Calculated properties

Calculations on spinel CdIn2O4 (Fd-3m) (+2.4% biaxial strain in the (001) plane) with PET-MAD-S 1.6 (machine-learned potential) yield an E<sub>strain</sub> of 6.024 meV per atom and a half-trace of the in-plane stress tensor (compression negative) of 2.843 GPa.
Calculations on NbZrHfN<sub>3</sub> (I4mm) (+3% biaxial strain in the (001) plane, other dimensions held) with PET-MAD-S 1.6 (machine-learned potential) yield an E<sub>strain</sub> of 36.25 meV per atom and a half-trace of the in-plane stress tensor (compression negative) of 15.47 GPa.
Calculations on Ga<sub>4</sub>PAs<sub>3</sub> (Pc) (+2% biaxial strain in the (010) plane) with GFN1-xTB (tight binding) yield an E<sub>strain</sub> of 6.788 meV per atom and a half-trace of the in-plane stress tensor (compression negative) of 2.266 GPa.
With DFT (PBE), we obtain for SnSiO<sub>4</sub> (P2<sub>1</sub>) (+3% biaxial strain in the (001) plane, other dimensions held) an E<sub>strain</sub> of 4.111 meV per atom and a half-trace of the in-plane stress tensor (compression negative) of 1.137 GPa.
Calculations on Ge<sub>7</sub>Sn (P3m1) (+2% biaxial strain in the (0001) plane) with r2SCAN+rVV10 yield an E<sub>strain</sub> of 9.482 meV per atom and a half-trace of the in-plane stress tensor (compression negative) of 3.018 GPa.
Calculations on Sn<sub>5</sub>Si<sub>7</sub> (P3m1) (+1.6% biaxial strain in the (10-10) plane) with PET-OMAD-S (machine-learned potential) yield an E<sub>strain</sub> of 4.442 meV per atom and a half-trace of the in-plane stress tensor (compression negative) of 1.725 GPa.
Calculations on InScYN<sub>3</sub> (P3m1) (-0.8% biaxial strain in the (10-10) plane) with DFT (PBEsol) yield an E<sub>strain</sub> of 2.033 meV per atom and a half-trace of the in-plane stress tensor (compression negative) of -3.138 GPa.
With PET-OMat-S (machine-learned potential), we obtain for NbTaZrN<sub>3</sub> (Amm2) (-1.5% uniaxial strain along [100]) an E<sub>strain</sub> of 3.682 meV per atom and a longitudinal stress in uniaxial tension (+) or compression (−) of -7.122 GPa.
With DFT-LDA, we obtain for GaIn<sub>3</sub>Se<sub>4</sub> (P3m1) (-1% uniaxial strain along [0001]) an E<sub>strain</sub> of 0.337 meV per atom and a longitudinal stress in uniaxial tension (+) or compression (−) of -0.368 GPa.
Calculations on Mg3ZnS4 (Pm-3m) (-1.5% biaxial strain in the (001) plane) with DFT (PBE) yield an E<sub>strain</sub> of 4.139 meV per atom and a half-trace of the in-plane stress tensor (compression negative) of -2.649 GPa.
With DFT (PBEsol), we obtain for AlGa<sub>2</sub>InO<sub>6</sub> (Cm) (+3% uniaxial strain along [010], other dimensions held) an E<sub>strain</sub> of 9.002 meV per atom and a longitudinal stress in uniaxial tension (+) or compression (−) of 8.432 GPa.
Calculations on Cu<sub>2</sub>AgPt (R-3m) (+1.6% uniaxial strain along [0001]) with EAM (force field) yield an E<sub>strain</sub> of 1.866 meV per atom and a longitudinal stress in uniaxial tension (+) or compression (−) of 2.697 GPa.
With PBE+SOC, we obtain for Cd<sub>2</sub>SeTe (P-4m2) (-0.8% biaxial strain in the (001) plane) an E<sub>strain</sub> of 0.502 meV per atom and a half-trace of the in-plane stress tensor (compression negative) of -0.308 GPa.
With AM05, we obtain for Cu2O (Pn-3m) (+1.2% biaxial strain in the (001) plane) an E<sub>strain</sub> of 0.449 meV per atom and a half-trace of the in-plane stress tensor (compression negative) of 0.343 GPa.
Calculations on a sheet of GeSnS2Se2 (+1.2% biaxial strain in its plane) with PET-OMAD-S (machine-learned potential) yield an E<sub>strain</sub> of 3.031 meV per atom and an average in-plane stress (tensile positive) of 1.041 N/m.
Calculations on Mo<sub>2</sub>SSe<sub>3</sub> (P3m1) (+2% biaxial strain in the (0001) plane, other dimensions held) with PET-OMAD-S+D3(BJ) (machine-learned potential) yield an E<sub>strain</sub> of 11.48 meV per atom and a half-trace of the in-plane stress tensor (compression negative) of 4.880 GPa.
Calculations on KCsO (F-43m) (+0.8% biaxial strain in the (111) plane) with DFT-LDA yield an E<sub>strain</sub> of -0.018 meV per atom and a half-trace of the in-plane stress tensor (compression negative) of 0.009 GPa.
With rigid-ion Morse (force field), we obtain for rutile GeO2 (P42/mnm) (+0.75% uniaxial strain along [110]) an E<sub>strain</sub> of 0.702 meV per atom and a longitudinal stress in uniaxial tension (+) or compression (−) of 3.167 GPa.
With DFT (PBEsol), we obtain for CdInAlO4 (R3m) (-1% uniaxial strain along [0001]) an E<sub>strain</sub> of 0.734 meV per atom and a longitudinal stress in uniaxial tension (+) or compression (−) of -1.920 GPa.
With DFT-LDA, we obtain for cubic WO<sub>3</sub> (+1.6% uniaxial strain along [001]) an E<sub>strain</sub> of 6.454 meV per atom and a longitudinal stress in uniaxial tension (+) or compression (−) of 10.08 GPa.
Calculations on GaAlN2 (P3m1) (+1.2% biaxial strain in the (0001) plane) with PET-OMat-S (machine-learned potential) yield an E<sub>strain</sub> of 4.154 meV per atom and a half-trace of the in-plane stress tensor (compression negative) of 4.856 GPa.
With MACE-MPA-0 (machine-learned potential), we obtain for Ni<sub>3</sub>Pt<sub>2</sub>Co (Cm) (+2.4% biaxial strain in the (100) plane) an E<sub>strain</sub> of 10.29 meV per atom and a half-trace of the in-plane stress tensor (compression negative) of 5.035 GPa.
Calculations on Ti<sub>3</sub>HfO<sub>8</sub> (C2/m) (+0.8% uniaxial strain along [001]) with PET-OMat-S (machine-learned potential) yield an E<sub>strain</sub> of 0.322 meV per atom and a longitudinal stress in uniaxial tension (+) or compression (−) of 1.203 GPa.
Calculations on Sn<sub>2</sub>GeSi (P3m1) (+1.5% biaxial strain in the (0001) plane, other dimensions held) with PET-OMAD-S (machine-learned potential) yield an E<sub>strain</sub> of 4.787 meV per atom and a half-trace of the in-plane stress tensor (compression negative) of 1.756 GPa.
Calculations on InGaAsSb (Pmm2) (-1.2% biaxial strain in the (001) plane) with DFT (PBE) yield an E<sub>strain</sub> of 2.081 meV per atom and a half-trace of the in-plane stress tensor (compression negative) of -0.898 GPa.
Calculations on Rb<sub>3</sub>NaH<sub>4</sub> (Pmmm) (+1% uniaxial strain along [010]) with DFT (PBE) yield an E<sub>strain</sub> of -0.019 meV per atom and a longitudinal stress in uniaxial tension (+) or compression (−) of 0.241 GPa.
With EAM (force field), we obtain for CoAg2Al5 (P-3m1) (+1.6% uniaxial strain along [0001], other dimensions held) (remark: doubtful: it relaxed to a cell whose proportions differ from the given one's by over 8%) an E<sub>strain</sub> of 1.422 meV per atom and a longitudinal stress in uniaxial tension (+) or compression (−) of 1.752 GPa.
Calculations on AgMo (Cmmm) (+1.2% uniaxial strain along [100]) with MACE-MPA-0 (machine-learned potential) yield an E<sub>strain</sub> of 0.198 meV per atom and a longitudinal stress in uniaxial tension (+) or compression (−) of 0.324 GPa.
Calculations on InB3P4 (P-43m) (+2.4% uniaxial strain along [111]) with DFT (PBE) yield an E<sub>strain</sub> of 5.427 meV per atom and a longitudinal stress in uniaxial tension (+) or compression (−) of 4.865 GPa.
Calculations on B2NP (R3m) (+2% biaxial strain in the (0001) plane) with GFN1-xTB (tight binding) yield an E<sub>strain</sub> of 10.08 meV per atom and a half-trace of the in-plane stress tensor (compression negative) of 8.900 GPa.
Calculations on a free-standing 2D crystal of ZrSeTe (+1% biaxial strain in its plane) with MS2 yield an E<sub>strain</sub> of 0.723 meV per atom and an average in-plane stress (tensile positive) of 0.591 N/m.
Calculations on delta-WN (P-6m2) (+3.6% uniaxial strain along [1-100]) with DFT (PBE) (remark: doubtful) yield an E<sub>strain</sub> of 20.39 meV per atom.